First-principles data

amorphous form of InGaZnO<sub>4</sub>, In atom (neighbours O at 2.14, 2.17, 2.18, 2.22, 2.28 and 2.36 Å; nearest metal Zn at 3.12 Å; 5.7 Å from the defect) at an O vacancy (charge +1; the missing O was bonded to 3 In and 1 Ga; nearest metals In at 2.0 Å, In at 2.1 Å, In at 2.4 Å, Ga at 2.4 Å and Ga at 2.9 Å) by LAK on r²SCAN geometries (remark: not checked against measurements; a learned potential made the glass; the isotropic part lacks core polarization; this form is never the stable one in HSE06) => isotropic ¹¹⁵In hyperfine coupling 69.6 MHz, principal ¹¹⁵In hyperfine value (smallest in size) 66.4 MHz, principal ¹¹⁵In hyperfine value (middle in size) 66.6 MHz, principal ¹¹⁵In hyperfine value (largest in size) 75.6 MHz
amorphous In-Zn oxide (In:Zn = 2:1), In atom (neighbours O at 2.09, 2.11, 2.16, 2.20 and 2.25 Å; nearest metal In at 3.20 Å; 3.62 Å from the defect) at an O vacancy holding one H (charge 0; as H on metal; the missing O was bonded to 3 In; nearest metals In at 2.0 Å, In at 2.0 Å, In at 2.7 Å, In at 3.4 Å and In at 3.5 Å) by HSE06 on r²SCAN geometries (remark: not checked against measurements; a learned potential made the glass; it may ionize in a larger cell; this method's Ga and In couplings were 30 to 70% too small in two measured radicals; the isotropic part lacks core polarization; this form is never the stable one in HSE06) => isotropic ¹¹⁵In hyperfine coupling 52.3 MHz, principal ¹¹⁵In hyperfine value (smallest in size) 50.5 MHz, principal ¹¹⁵In hyperfine value (middle in size) 50.8 MHz, principal ¹¹⁵In hyperfine value (largest in size) 55.7 MHz